| crystal | symmetry | case | functional | remark | result |
|---|---|---|---|---|---|
| cubic ZnS(110) covered by BeSe(110) | - | - | r2SCAN+rVV10 with HSE06 band edges | - | VBO (BeSe − ZnS) 0.405 eV; CBO (BeSe − ZnS) 0.337 eV |
| Ta2Mn | I4/mcm | - | DFT (r2SCAN) | - | maximum local magnetic moment 1.97 μ_B; saturation magnetisation μ_0M_s 0.33 T; magnitude of the spin polarization at the Fermi level 15 %; min(E_non-FM) − EFM 48.4 meV per magnetic atom |
| Y3CuGeS7 | P63 | (10-10) slab | DFT (r2SCAN) | - | VBM depth below vacuum 5.82 eV |
| δ-NbN(100) deposited on CaO(100) | - | - | r2SCAN+rVV10 | this method failed a lab check: work of separation | ideal work of separation 0.703 J/m² |
| P-3m1 CaO2H2(0001) on P42/nmc ZrO2(101) | - | - | r2SCAN+rVV10 | - | ideal work of separation 0.844 J/m²; minimum interfacial distance 1.52 Å; dipole potential step across the interface -2.85 eV |
| InGaAs (In content 56.25%)/InAlP (In content 87.5%) heterojunction on a (001) InP substrate | - | - | HSE06 + SOC | - | CBO (In0.875Al0.125P − In0.5625Ga0.4375As) 0.493 eV; VBO (In0.5625Ga0.4375As − In0.875Al0.125P) 0.480 eV; calculated Eg(In0.5625Ga0.4375As) 0.601 eV; calculated Eg(In0.875Al0.125P) 1.57 eV |
| InGaAs (In content 25%)/In0.5Al0.5As0.0625P0.9375 heterojunction on a (001) GaAs substrate | - | - | HSE06 + SOC | - | CBO (In0.5Al0.5As0.0625P0.9375 − In0.25Ga0.75As) 0.411 eV; VBO (In0.25Ga0.75As − In0.5Al0.5As0.0625P0.9375) 0.814 eV; calculated Eg(In0.25Ga0.75As) 0.950 eV; calculated Eg(In0.5Al0.5As0.0625P0.9375) 2.18 eV |
| InAs/AlAs0.5625Sb0.4375 on InP(001) | - | - | HSE06 + SOC | - | CBO (AlAs0.5625Sb0.4375 − InAs) 1.02 eV; VBO (InAs − AlAs0.5625Sb0.4375) 0.216 eV; calculated Eg(InAs) 0.319 eV; calculated Eg(AlAs0.5625Sb0.4375) 1.55 eV |
| RuAl(100)/monoclinic HfO2(11-1) Schottky contact | - | - | r2SCAN+rVV10 with HSE06 band edges | this method failed a lab check: a barrier's change between two metals on one substrate | n-type Schottky barrier 2.14 eV; p-type Schottky barrier 3.53 eV |
| In(110)/La2O2Te(103) Schottky contact | - | - | r2SCAN+rVV10 with HSE06 band edges | this method failed a lab check: a barrier's change between two metals on one substrate | n-type Schottky barrier 1.57 eV; p-type Schottky barrier 1.04 eV |
| NaBr(110) deposited on Bi2O2Se(103) | - | - | r2SCAN+rVV10 | - | ideal work of separation 0.414 J/m²; minimum interfacial distance 2.33 Å; dipole potential step across the interface 0.218 eV |
| AlGaN2(100) [wurtzite (11-20)] covered by GaAs(110) | - | - | r2SCAN+rVV10 with HSE06 band edges | - | VBO (GaAs − AlGaN2) 1.95 eV; CBO (GaAs − AlGaN2) -1.13 eV |
| PbTiO3/LaAl0.5Sc0.5O3 heterojunction on a (001) Ca0.5Pb0.5Zr0.5Ge0.5O3 substrate | - | - | a dielectric-dependent hybrid + SOC | this method failed a lab check: barrier for electrons | CBO (LaAl0.5Sc0.5O3 − PbTiO3) 2.78 eV |
| PbGe15O32 | Cmmm | - | hybrid DFT (HSE06) | - | calculated band-gap energy 3.28 eV |
| I4/mmm TiAl3(001) on Fm-3m NaCl(100), fit 2 | - | - | r2SCAN+rVV10 | this method failed a lab check: work of separation | ideal work of separation 0.328 J/m² |
| TiO2(110) (rutile type) with a Cr(110) overlayer | - | - | r2SCAN+rVV10 | - | equilibrium interfacial distance d0 1.20 Å |